TiMo3S6Te2 [P3m1], -1.6% biaxial strain in the (0001) plane by BEEF-vdW -> density of states within about 0.4 eV of the Fermi level 0.339 states/eV per atom, energy relative to the unstrained cell 7.141 meV/atom, mean in-plane stress, positive in tension -3.315 GPa
O47 W17 [P2/m, #10] by DFT-LDA -> density of states within about 0.4 eV of the Fermi level 0.216 states/eV per atom
pyrite-type iridium diselenide by LDA (VWN) -> density of states within about 0.4 eV of the Fermi level 0.712 states/eV per atom
Pd1 Ru3 Sc4 [I4_1/amd, #141] by GGA-PBEsol -> density of states within about 0.4 eV of the Fermi level 0.587 states/eV per atom
Bi2 Ge3 Te6 [R3m, #160], at 2 GPa by r²SCAN+rVV10 -> density of states within about 0.4 eV of the Fermi level 0.260 states/eV per atom
Co6 Fe2 Ni1 Y3 [R-3m, #166] by MS-PBEl -> density of states within about 0.4 eV of the Fermi level 0.748 states/eV per atom, spin polarisation near the Fermi level -43.12 %, largest spin moment on one atom 2.659 μB
Au1 In12 Pt1 Sr2 [I4/mmm, #139] by AM05 -> density of states within about 0.4 eV of the Fermi level 0.319 states/eV per atom
Ag2 Ge1 S3 [Cm, #8] by WC -> density of states within about 0.4 eV of the Fermi level 0.387 states/eV per atom
C12H8Br2AuN4 [P-1, #2] by optB88-vdW (remark: doubtful: the average over energy may be far from the value at the Fermi level itself, and can even change the other way) -> density of states within about 0.4 eV of the Fermi level 0.105 states/eV per atom
Hf1 Ta2 W8 [C2/m, #12], ε_[001] = -0.75%, uniaxial by HSE06 hybrid DFT -> density of states within about 0.4 eV of the Fermi level 0.431 states/eV per atom, energy relative to the unstrained cell 0.887 meV/atom, uniaxial stress, positive in tension -2.211 GPa
Mo1 Ni1 Si7 W3 [Pmm2, #25] by vdW-DF2 -> density of states within about 0.4 eV of the Fermi level 0.504 states/eV per atom
Al1 Y1 Zn1 [P6_3/mmc, #194], constrained to the YZnSn lattice by GGA-PBEsol -> density of states within about 0.4 eV of the Fermi level 0.640 states/eV per atom
TiAg6Al5 [Cmmm], +1.5% biaxial strain in the (001) plane by GGA-PBEsol -> density of states within about 0.4 eV of the Fermi level 0.443 states/eV per atom, energy relative to the unstrained cell 0.314 meV/atom, mean in-plane stress, positive in tension 0.307 GPa
Ag12 Al5 Zn1 [P-62m, #189] by GAM -> density of states within about 0.4 eV of the Fermi level 0.225 states/eV per atom
MoAu5 [P2/m], +0.8% biaxial strain in the (001) plane by HISS -> density of states within about 0.4 eV of the Fermi level 0.279 states/eV per atom, largest spin moment on one atom 2.992 μB
Hf2 Nb1 S8 Sn1 [P2/m, #10], ε_[001] = +2%, uniaxial by rVV10 -> density of states within about 0.4 eV of the Fermi level 0.273 states/eV per atom, energy relative to the unstrained cell 2.649 meV/atom, uniaxial stress, positive in tension 1.958 GPa
Al2 Fe1 V1 [Cccm, #66] by GGA-PBEsol -> density of states within about 0.4 eV of the Fermi level 0.886 states/eV per atom, spin polarisation near the Fermi level -4.36 %, largest spin moment on one atom 1.682 μB, energy relative to the I4/mmm order 6.307 meV/atom
Al1 Fe3 U2 [P6_3/mmc, #194] by OFR2 (remark: doubtful) -> density of states within about 0.4 eV of the Fermi level 1.392 states/eV per atom, spin polarisation near the Fermi level -23.39 %, largest spin moment on one atom 1.208 μB
Cl1 Cu1 La1 O7 Sb2 [P4/mmm, #123], at 12 GPa by r2SCAN meta-GGA (remark: doubtful: the average over energy may be far from the value at the Fermi level itself, and can even change the other way) -> density of states within about 0.4 eV of the Fermi level 0.071 states/eV per atom
Au4 Ti1 [Pnma, #62] by GGA-PBEsol -> density of states within about 0.4 eV of the Fermi level 0.436 states/eV per atom
Hf1 In3 Rh8 [P3m1, #156], constrained to the Cd3HfRh8 lattice by BEEF-vdW -> density of states within about 0.4 eV of the Fermi level 0.954 states/eV per atom
Sc8C2N2Se3S [C2/m] by GGA-PBEsol -> density of states within about 0.4 eV of the Fermi level 0.270 states/eV per atom
Ge1 Mn2 [P6_3/mmc, #194], ferromagnetic (11-20) planes stacked antiferromagnetically by optB88-vdW -> density of states within about 0.4 eV of the Fermi level 0.967 states/eV per atom, largest spin moment on one atom 2.521 μB, energy relative to the ferromagnetic start 0.21 meV per Mn atom
Sr3Ru2O7 [I4/mmm], +2% biaxial strain in the (110) plane by r²SCAN+D3(BJ) -> density of states within about 0.4 eV of the Fermi level 0.267 states/eV per atom, spin polarisation near the Fermi level -82.34 %, largest spin moment on one atom 1.257 μB
Ir1 Pb1 Rh1 Sc3 [I4/mmm, #139] by GGA-PBEsol -> density of states within about 0.4 eV of the Fermi level 0.570 states/eV per atom
MoW5Ir4Ni2 [Cm], +1.2% biaxial strain in the (001) plane by r2SCAN meta-GGA -> density of states within about 0.4 eV of the Fermi level 0.729 states/eV per atom, energy relative to the unstrained cell 4.988 meV/atom, mean in-plane stress, positive in tension 4.726 GPa
CuAuAgIn [I-4m2], at 6 GPa by GGA-PBEsol -> density of states within about 0.4 eV of the Fermi level 0.241 states/eV per atom
Ba1 O8 V3 [C2/m, #12] by optB88-vdW -> density of states within about 0.4 eV of the Fermi level 0.299 states/eV per atom, spin polarisation near the Fermi level 88.60 %, largest spin moment on one atom 0.828 μB
TaMo15 [Pm-3m], +1.5% biaxial strain in the (001) plane, other dimensions held by r²SCAN+SOC -> density of states within about 0.4 eV of the Fermi level 0.574 states/eV per atom
Y6Cu2ZnAg3 [I4mm] by HSE06 hybrid DFT -> density of states within about 0.4 eV of the Fermi level 0.584 states/eV per atom
Mn4 Nb1 Ti1 [P-3m1, #164] by AM05 -> density of states within about 0.4 eV of the Fermi level 1.401 states/eV per atom
Sn4Ta4TeSe3 [I4mm] by rev-vdW-DF2 -> density of states within about 0.4 eV of the Fermi level 0.419 states/eV per atom